Calculated properties

[r²SCAN+rVV10 with HSE06 band edges] AsCdCsSe₃ (P2₁/c), point defect Ge_As: number of unpaired electrons per defect of charge +1 = 0.00, number of unpaired electrons per defect of charge 0 = 1, number of unpaired electrons per defect of charge -1 = 0.00
[r²SCAN+rVV10 with HSE06 band edges] CdCs₂Se₈Sn₃ (P2₁2₁2₁), point defect Li_Cd (remark: further charges may be stable): ZPL energy for electron capture by the 0 charge state = 1.19 eV, Franck-Condon shift dFC for capture of an electron by a center of charge 0 = 0.81 eV, average vibrational quantum for electron capture by a centre of charge 0 = 16 meV, lower-bound Huang-Rhys factor for capture of an electron by the defect with charge 0 = 49.9, classical barrier for nonradiative electron capture in the 0 charge state = 0.05 eV
[HSE06] zinc-blende GaP, point defect O_P (remark: shallow levels aren't counted): highest thermodynamically stable charge state = 1 e, most negative thermodynamically stable charge state = -1 e
[r²SCAN+rVV10 with HSE06 band edges] As₄Ba₂Sr (Fdd2), point defect O_As, 16b (0.09 0.33 1.0), allowed μi giving the lowest defect E_form (remark: further charges may be stable): formation energy with the Fermi level at midgap = 1.88 eV